Calculations on a free-standing Hf0.5Zr0.5O2 slab (parent phase: polar orthorhombic Pca21, orientation: (001), cation layers: 6) (P along c, Hf/Zr alternating planes, 1×2, +P face capped with 2 OH⁻ and −P face with 2 H⁺, 2×In_Hf and 1×V_O per 53 Å² cell, dopants in the centre layers) with r2SCAN on r2SCAN+rVV10 geometries (remark: not checked against measurements; includes a rearrangement of a face) yield an E_sol per In (bixbyite In2O3 → monoclinic HfO2) of 0.203 eV per In. Calculations on a free-standing (001) slab of monoclinic (P21/c) HfO2 with 6 cation layers (2×1 in-plane supercell, bare slab, 2 In replacing Hf plus 1 O vacancy in a 53 Å² cell, dopants in the film's middle layers) with r2SCAN+rVV10 (remark: not checked against measurements) yield an E_sol per In (bixbyite In2O3 → monoclinic HfO2) of 1.043 eV per In and an absolute value of the change in the vacuum potential jump on dopant incorporation of 0.51 eV.